Calculated properties

A (111) slab of L12 zirconium trialuminide (Pm-3m) (film thickness 4.7 Å) was studied in DFT (PBEsol) (remark: doubtful), where its work function equals 4.3 eV. As measured, ZrAl3 (phase not stated) has a work function of 3.31 eV (1400 K, approximate).
Within DFT (PBEsol), a (10-10) slab of MgZn2-type CaCd2 (film thickness 5.1 Å) is found to have a work function of 3.1 eV.
A (100) slab of CuNb2 (P4/nmm) (film thickness 8.1 Å) was studied in DFT (PBEsol), where its work function equals 3.7 eV.
A (110) slab of Mn3Nb2Ta (P4/mmm) (film thickness 8.6 Å) was studied in DFT (r2SCAN), where its work function equals 4.6 eV.
A (110) slab of CsCl-type CoSc (film thickness 8.7 Å) was studied in r2SCAN+rVV10 (remark: doubtful), where its work function equals 4.2 eV.
Within hybrid DFT (HSE06), a (100) slab of tricobalt boride (Co3B) (Pnma) (film thickness 7.6 Å) is found to have a work function of 4.1 eV.
A (101) slab of AlGa4Ni5 (P4/mmm) (film thickness 8.5 Å) was studied in r2SCAN+rVV10, where its work function equals 4.7 eV.
A (11-20) film of SrCu3 (about 10 Å thick, with Zn for the outermost Cu) was studied in hybrid DFT (HSE06), where its work function equals 3.3 eV.
A (100) slab of AsCaHMn (P4/nmm) (film thickness 7.6 Å) was studied in DFT (PBEsol), where its work function equals 3.3 eV.
Within DFT (r2SCAN), a (100) slab of RhSrZn (P4/nmm) (film thickness 4.5 Å) is found to have a work function of 2.9 eV.
Within DFT (PBEsol), a (101) slab of As2EuRu2 (I4/mmm) (film thickness 7.7 Å) is found to have a work function of 4.6 eV.
A (100) slab of AlGe2Pt7 (I4/mmm) (film thickness 7.9 Å) was studied in DFT (PBEsol), where its work function equals 5.1 eV.
Within DFT (PBEsol), a (010) slab of CrRh2 (Cmcm) (film thickness 13.7 Å) is found to have a work function of 5.1 eV.
Within rSCAN, a free-standing 2D crystal of Se4SnZr (remark: doubtful) is found to have a work function of 6.2 eV.
Within DFT (r2SCAN), a (11-20) slab of AsBa2Pd6Si (R-3m) (film thickness 10.0 Å) is found to have a work function of 3.8 eV.
Within hybrid DFT (HSE06), a (0001) slab of Nb3Pt2Ti4 (P-3m1) (film thickness 8.4 Å) is found to have a work function of 3.3 eV.
Within optB86b-vdW, the (100) surface of Zn4Ga5Al2 (C2/m) (10.4 Å film) is found to have a work function of 4.2 eV.
A (10-10) slab of Ga2Mg6Mn (P-62m) (film thickness 20.8 Å) was studied in DFT (PBEsol) (remark: not the ground state), where its work function equals 3.9 eV.
Within hybrid DFT (HSE06), a (11-20) slab of AgCuSr (P-6m2) (film thickness 13.4 Å) is found to have a work function of 3.1 eV.
Within DFT (PBEsol), the (001) surface of VGa2Al8 (P-1) (6.9 Å film) is found to have a work function of 4.5 eV.
Within HLE17, the (11-20) surface of VHf2TaC4 (R-3m) (4.7 Å film) is found to have a work function of 4.5 eV.
P on the Te site (P_Te) (next to 2 V and 1 Zr) in a sheet of Te6V2Zr (1 out of 18) was studied in hybrid DFT (HSE06) (remark: doubtful), where its work function equals 5.3 eV.
A (110) slab of Al4NiZn (I4_1/amd) (film thickness 8.2 Å) was studied in BEEF-vdW, where its work function equals 4.6 eV.
A (10-10) slab of Ba2CuZn (P6_3/mmc) (film thickness 11.5 Å) was studied in DFT (r2SCAN), where its work function equals 2.6 eV.
Within DFT (LDA), the (100) surface of Ti4Fe (I4/m) (14.1 Å film) is found to have a work function of 3.7 eV.
A (110) slab of Hf3N4Zr2 (C2/m) (film thickness 9.0 Å) was studied in DFT (r2SCAN), where its work function equals 3.5 eV.
A (110) slab of IrLiSbSc (F-43m) (film thickness 9.0 Å) was studied in hybrid DFT (HSE06), where its work function equals 2.5 eV.
A (100) slab of Ag3SiTe4 (I-42m) (film thickness 9.2 Å) was studied in DFT (PBEsol) (remark: doubtful: the cells may differ in a second way, such as a distortion that only some of them made, so their differences needn't come from the stated change), where its work function equals 4.4 eV.
A free-standing 2D crystal of Hf3S2SeTe3 (Cm) (layer count 2) was studied in r2SCAN+D3(BJ)-ATM (remark: doubtful), where its work function equals 4.9 eV.
Within HSE12s, the (010) surface of Fe5As (Cmmm) (11.8 Å film) (remark: doubtful) is found to have a work function of 4.5 eV.
A (010) slab of CHfN2Nb3 (Imm2) (film thickness 11.1 Å) was studied in r2SCAN+rVV10, where its work function equals 3.3 eV.
Within DFT (LDA), the (100) surface of ScZr2In3 (Cmmm) (13.2 Å film) is found to have a work function of 4.1 eV.